DFT results

PBEsol run on zinc-blende GeSi in F-43m, interstitial Cr, ordered model, charge +1, 5 unpaired electrons finished: diagonal element of the isotropic on-site force-constant matrix of Cr = 4.6 eV/Å²